First-principles data

According to binary-encounter-Bethe (BEB) theory on G0W0 levels//ωB97X-D3(BJ), gaseous InH3(C2H4) (name: (ethylene)trihydridoindium) (remark: not checked against measurements) has an electron-impact TICS at 100 eV of 10.9 Å², an electron-impact TICS at 200 eV of 8.68 Å², an electron-impact TICS at 500 eV of 5.20 Å² and an electron-impact TICS at 1000 eV of 3.20 Å².

At the binary-encounter-Bethe (BEB) theory on G0W0 levels//ωB97X-D3(BJ) level, gaseous SiH3(OEt) (name: ethoxysilane) (remark: not checked against measurements) shows an electron-impact TICS at 100 eV of 11.3 Å², an electron-impact TICS at 200 eV of 8.97 Å², an electron-impact TICS at 500 eV of 5.25 Å² and an electron-impact TICS at 1000 eV of 3.18 Å².

According to binary-encounter-Bethe (BEB) theory on G0W0 levels//ωB97X-D3(BJ), gaseous MoO2Cl2(OH2) (name: aquadichlorodioxomolybdenum) (remark: not checked against measurements) has an electron-impact TICS at 100 eV of 16.0 Å², an electron-impact TICS at 200 eV of 13.2 Å², an electron-impact TICS at 500 eV of 7.97 Å² and an electron-impact TICS at 1000 eV of 4.89 Å².

At the binary-encounter-Bethe (BEB) theory on G0W0 levels//ωB97X-D3(BJ) level, gaseous WCl5(OiPr) (name: pentachloro(isopropoxo)tungsten) (remark: not checked against measurements) shows an electron-impact TICS at 100 eV of 31.2 Å², an electron-impact TICS at 200 eV of 24.4 Å², an electron-impact TICS at 500 eV of 14.1 Å² and an electron-impact TICS at 1000 eV of 8.53 Å².

According to binary-encounter-Bethe (BEB) theory on G0W0 levels//ωB97X-D3(BJ), gaseous WEtCl5 (name: pentachloro(ethyl)tungsten) (remark: not checked against measurements) has an electron-impact TICS at 100 eV of 27.3 Å², an electron-impact TICS at 200 eV of 21.1 Å², an electron-impact TICS at 500 eV of 12.1 Å² and an electron-impact TICS at 1000 eV of 7.27 Å².

According to binary-encounter-Bethe (BEB) theory on G0W0 levels//ωB97X-D3(BJ), gaseous InCl3(NMe3) (name: trichloro(trimethylamine)indium) (remark: not checked against measurements) has an electron-impact TICS at 100 eV of 24.3 Å², an electron-impact TICS at 200 eV of 19.3 Å², an electron-impact TICS at 500 eV of 11.4 Å² and an electron-impact TICS at 1000 eV of 6.94 Å².

According to binary-encounter-Bethe (BEB) theory on G0W0 levels//ωB97X-D3(BJ), gaseous RuCl2 (name: ruthenium dichloride) (remark: not checked against measurements) has an electron-impact TICS at 100 eV of 12.0 Å², an electron-impact TICS at 200 eV of 9.45 Å², an electron-impact TICS at 500 eV of 5.53 Å² and an electron-impact TICS at 1000 eV of 3.35 Å².

At the binary-encounter-Bethe (BEB) theory on G0W0 levels//ωB97X-D3(BJ) level, gaseous WF5(NiPr2) (name: (diisopropylamido)pentafluorotungsten) (remark: not checked against measurements) shows an electron-impact TICS at 100 eV of 28.0 Å², an electron-impact TICS at 200 eV of 23.8 Å², an electron-impact TICS at 500 eV of 14.8 Å² and an electron-impact TICS at 1000 eV of 9.18 Å².